Computed values

Crystal; Theory; Result
ruthenium(0001)/lanthanum aluminate (11−20) (rhombohedral perovskite type) stack; r2SCAN+rVV10; separation between the metal and substrate slabs 1.89 Å
vertical PtTeS/platinum diselenide heterostructure of monolayers; HSE06 with r2SCAN's spin-orbit shift; "calculated band gap of PtSe2 1.74 eV; calculated band gap of PtTeS 1.23 eV"
Ba2HfS4(001) grown on calcium oxide (100); r2SCAN+rVV10 with HSE06 band edges; "VBO (Ba2HfS4 − CaO) 1.01 eV; CBO (Ba2HfS4 − CaO) -2.68 eV"
lead(111)/K-terminated potassium magnesium fluoride (001) (cubic perovskite type) stack; r2SCAN+rVV10; separation between the metal and substrate slabs 3.50 Å